DFT results

- GaInO₄Zn (R3m), substitutional Nb impurity at the In site, ordered model, q = +2, n_def = 1×10²⁰ cm⁻³, without phonon-carrier scattering: PBEsol (partly with r2SCAN force constants) + T-matrix and Boltzmann transport (remark: the same calculation in r2SCAN missed its lab check on dopants that give free carriers; the change in the bonds probably reaches beyond the atoms calculated; the real, disordered material conducts heat much less well) mode-averaged phonon scattering rate at 3 THz due solely to defect-induced mass disorder 10 ns⁻¹
- wurtzite InN (P6₃mc), substitutional Ta impurity at the In site, charge state +2, free-carrier scattering neglected, defect concentration 1 × 10²⁰ cm⁻³: r2SCAN + T-matrix and Boltzmann transport (remark: this method missed its lab check on dopants that give free carriers) mode-averaged phonon scattering rate at 0.5 THz due solely to defect-induced mass disorder 0.0070 ns⁻¹, mode-averaged phonon scattering rate at 1 THz due solely to defect-induced mass disorder 0.13 ns⁻¹, mode-averaged phonon scattering rate at 1.5 THz due solely to defect-induced mass disorder 0.86 ns⁻¹, mode-averaged phonon scattering rate at 2 THz due solely to defect-induced mass disorder 4.8 ns⁻¹, mode-averaged phonon scattering rate at 3 THz due solely to defect-induced mass disorder 18 ns⁻¹, mode-averaged phonon scattering rate at 4 THz due solely to defect-induced mass disorder 13 ns⁻¹
- rock salt MgO, substitutional As impurity at the Mg site, neutral charge state, 1 unpaired electron, defect concentration 1 × 10²⁰ cm⁻³: r2SCAN + T-matrix and Boltzmann transport (remark: this method missed its lab check; leaves out scattering by the defect's spin or reorientation) mode-averaged phonon scattering rate at 2 THz due solely to defect-induced mass disorder 0.50 ns⁻¹, mode-averaged phonon scattering rate at 3 THz due solely to defect-induced mass disorder 4.0 ns⁻¹, mode-averaged phonon scattering rate at 4 THz due solely to defect-induced mass disorder 28 ns⁻¹, mode-averaged phonon scattering rate at 6 THz due solely to defect-induced mass disorder 160 ns⁻¹, mode-averaged phonon scattering rate at 8 THz due solely to defect-induced mass disorder 35 ns⁻¹, mode-averaged phonon scattering rate at 12 THz due solely to defect-induced mass disorder 19 ns⁻¹
- wurtzite ZnO (P63mc), Ce on Zn's site, charge +2, no free-carrier scattering, 1e20 defects/cm³: r2SCAN + T-matrix and Boltzmann transport (remark: this method missed its lab check on dopants that give free carriers; the longest shear waves are probably too slow) mode-averaged phonon scattering rate at 0.5 THz due solely to defect-induced mass disorder 0.017 ns⁻¹, mode-averaged phonon scattering rate at 1 THz due solely to defect-induced mass disorder 0.30 ns⁻¹
- tetragonal rutile O₂Sn, substitutional C impurity at the O site, defect charge -1, spin moment 1 μB, 1×10²⁰ defects per cm³, phonon-electron scattering not included: r2SCAN + T-matrix and Boltzmann transport (remark: this method missed its lab check on dopants that give free carriers; leaves out scattering by the defect's spin or reorientation) mode-averaged phonon scattering rate at 1.5 THz due solely to defect-induced mass disorder 0.00079 ns⁻¹, mode-averaged phonon scattering rate at 2 THz due solely to defect-induced mass disorder 0.0023 ns⁻¹, mode-averaged phonon scattering rate at 3 THz due solely to defect-induced mass disorder 0.010 ns⁻¹, mode-averaged phonon scattering rate at 4 THz due solely to defect-induced mass disorder 0.048 ns⁻¹, mode-averaged phonon scattering rate at 6 THz due solely to defect-induced mass disorder 0.66 ns⁻¹, mode-averaged phonon scattering rate at 8 THz due solely to defect-induced mass disorder 12 ns⁻¹
- wurtzite GaN (P6₃mc), substitutional Ce impurity at the Ga site, charge state +1, free-carrier scattering neglected, defect concentration 1 × 10²⁰ cm⁻³: HSE06 (partly with r2SCAN force constants) + T-matrix and Boltzmann transport (remark: the same calculation in r2SCAN missed its lab check on dopants that give free carriers) mode-averaged phonon scattering rate at 1 THz due solely to defect-induced mass disorder 0.048 ns⁻¹, mode-averaged phonon scattering rate at 1.5 THz due solely to defect-induced mass disorder 0.28 ns⁻¹, mode-averaged phonon scattering rate at 2 THz due solely to defect-induced mass disorder 1.1 ns⁻¹, mode-averaged phonon scattering rate at 3 THz due solely to defect-induced mass disorder 13 ns⁻¹, mode-averaged phonon scattering rate at 4 THz due solely to defect-induced mass disorder 77 ns⁻¹, mode-averaged phonon scattering rate at 6 THz due solely to defect-induced mass disorder 28 ns⁻¹
- AlSb (F-43m), substitutional Mn impurity at the Al site, q = -1, S = 5/2, without phonon–carrier scattering, n_def = 1×10²⁰ cm⁻³: PBEsol (partly with r2SCAN force constants) + T-matrix and Boltzmann transport (remark: the same calculation in r2SCAN missed its lab check on dopants that give free carriers; leaves out scattering by the defect's spin or reorientation) mode-averaged phonon scattering rate at 0.5 THz due solely to defect-induced mass disorder 0.0046 ns⁻¹, mode-averaged phonon scattering rate at 1 THz due solely to defect-induced mass disorder 0.11 ns⁻¹, mode-averaged phonon scattering rate at 1.5 THz due solely to defect-induced mass disorder 2.0 ns⁻¹, mode-averaged phonon scattering rate at 2 THz due solely to defect-induced mass disorder 4.3 ns⁻¹, mode-averaged phonon scattering rate at 3 THz due solely to defect-induced mass disorder 1.2 ns⁻¹
- diamond-cubic Ge (Fd-3m), Ta on Ge's site, charge +1, Ta relaxed off the site, like an interstitial beside a vacancy, no free-carrier scattering, 1e20 defects/cm³: PBEsol (partly with r2SCAN force constants) + T-matrix and Boltzmann transport (remark: the same calculation in r2SCAN missed its lab check on dopants that give free carriers; from a small supercell, whose images affect the defect strongly; the host's gap nearly or wholly closes in this functional; the force constants are rough; sensitive to a small gap between the defect's levels) mode-averaged phonon scattering rate at 0.5 THz due solely to defect-induced mass disorder 0.034 ns⁻¹, mode-averaged phonon scattering rate at 1 THz due solely to defect-induced mass disorder 0.86 ns⁻¹, mode-averaged phonon scattering rate at 1.5 THz due solely to defect-induced mass disorder 21 ns⁻¹, mode-averaged phonon scattering rate at 2 THz due solely to defect-induced mass disorder 39 ns⁻¹, mode-averaged phonon scattering rate at 3 THz due solely to defect-induced mass disorder 19 ns⁻¹, mode-averaged phonon scattering rate at 4 THz due solely to defect-induced mass disorder 13 ns⁻¹
- zinc blende AsGa, substitutional Ti impurity at the Ga site, q = -1, S = 2/2, without phonon–carrier scattering, n_def = 1×10²⁰ cm⁻³: PBEsol (partly with r2SCAN force constants) + T-matrix and Boltzmann transport (remark: the same calculation in r2SCAN missed its lab check on dopants that give free carriers; leaves out scattering by the defect's spin or reorientation; from a small supercell, whose images affect the defect strongly; the force constants are rough; sensitive to a small gap between the defect's levels) mode-averaged phonon scattering rate at 0.5 THz due solely to defect-induced mass disorder 0.0013 ns⁻¹, mode-averaged phonon scattering rate at 1 THz due solely to defect-induced mass disorder 0.026 ns⁻¹, mode-averaged phonon scattering rate at 1.5 THz due solely to defect-induced mass disorder 0.23 ns⁻¹, mode-averaged phonon scattering rate at 2 THz due solely to defect-induced mass disorder 1.7 ns⁻¹, mode-averaged phonon scattering rate at 3 THz due solely to defect-induced mass disorder 6.5 ns⁻¹, mode-averaged phonon scattering rate at 4 THz due solely to defect-induced mass disorder 0.92 ns⁻¹
- zinc-blende InP (F-43m), Ba on In's site, charge -1, no free-carrier scattering, 1e20 defects/cm³: r2SCAN + T-matrix and Boltzmann transport (remark: this method missed its lab check on dopants that give free carriers; rough, as an atom is too loosely held to be harmonic; its structure depends on the supercell's size) mode-averaged phonon scattering rate at 0.5 THz due solely to defect-induced mass disorder 0.0021 ns⁻¹, mode-averaged phonon scattering rate at 1 THz due solely to defect-induced mass disorder 0.052 ns⁻¹, mode-averaged phonon scattering rate at 1.5 THz due solely to defect-induced mass disorder 0.78 ns⁻¹, mode-averaged phonon scattering rate at 2 THz due solely to defect-induced mass disorder 4.4 ns⁻¹, mode-averaged phonon scattering rate at 3 THz due solely to defect-induced mass disorder 2.9 ns⁻¹
- monoclinic Ga₂O₃, substitutional Cd impurity at the Ga site, octahedrally coordinated Ga site, q = -1, defect density 1e20 cm⁻³, without phonon-carrier scattering: PBEsol (partly with r2SCAN force constants) + T-matrix and Boltzmann transport (remark: the same calculation in r2SCAN missed its lab check on dopants that give free carriers; the longest shear waves are probably too slow) mode-averaged phonon scattering rate at 1 THz due solely to defect-induced mass disorder 0.037 ns⁻¹
- zinc blende TeZn, substitutional N impurity at the Te site, charge state -1, free-carrier scattering neglected, defect concentration 1 × 10²⁰ cm⁻³: PBEsol (partly with r2SCAN force constants) + T-matrix and Boltzmann transport (remark: the same calculation in r2SCAN missed its lab check on dopants that give free carriers) mode-averaged phonon scattering rate at 0.5 THz due solely to defect-induced mass disorder 0.071 ns⁻¹, mode-averaged phonon scattering rate at 1 THz due solely to defect-induced mass disorder 1.3 ns⁻¹, mode-averaged phonon scattering rate at 1.5 THz due solely to defect-induced mass disorder 9.5 ns⁻¹, mode-averaged phonon scattering rate at 2 THz due solely to defect-induced mass disorder 31 ns⁻¹
- baddeleyite-type HfO₂, substitutional As impurity at the O site, O site with CN = 3, charge q = +5, As off-site after optimization, akin to a close interstitial–vacancy pair, carrier scattering excluded, defect conc. 1E20/cm³: HSE06 (partly with r2SCAN force constants) + T-matrix and Boltzmann transport (remark: the same calculation in r2SCAN missed its lab check on dopants that give free carriers; the host's anharmonic force constants fit less well than usual) mode-averaged phonon scattering rate at 1.5 THz due solely to defect-induced mass disorder 0.17 ns⁻¹, mode-averaged phonon scattering rate at 2 THz due solely to defect-induced mass disorder 0.68 ns⁻¹, mode-averaged phonon scattering rate at 3 THz due solely to defect-induced mass disorder 18 ns⁻¹, mode-averaged phonon scattering rate at 4 THz due solely to defect-induced mass disorder 14 ns⁻¹, mode-averaged phonon scattering rate at 6 THz due solely to defect-induced mass disorder 26 ns⁻¹, mode-averaged phonon scattering rate at 8 THz due solely to defect-induced mass disorder 40 ns⁻¹
- bixbyite In₂O₃ (Ia-3), substitutional Mo impurity at the In site, C2 In site, +2 charge, spin-polarized with 1 unpaired electron(s), phonon–carrier scattering neglected, defect density 1e20 cm⁻³: HSE06 (partly with r2SCAN force constants) + T-matrix and Boltzmann transport (remark: the same calculation in r2SCAN missed its lab check on dopants that give free carriers; leaves out scattering by the defect's spin or reorientation) mode-averaged phonon scattering rate at 0.5 THz due solely to defect-induced mass disorder 0.00040 ns⁻¹, mode-averaged phonon scattering rate at 1 THz due solely to defect-induced mass disorder 0.0063 ns⁻¹, mode-averaged phonon scattering rate at 1.5 THz due solely to defect-induced mass disorder 0.033 ns⁻¹, mode-averaged phonon scattering rate at 2 THz due solely to defect-induced mass disorder 0.12 ns⁻¹, mode-averaged phonon scattering rate at 3 THz due solely to defect-induced mass disorder 0.83 ns⁻¹, mode-averaged phonon scattering rate at 4 THz due solely to defect-induced mass disorder 3.4 ns⁻¹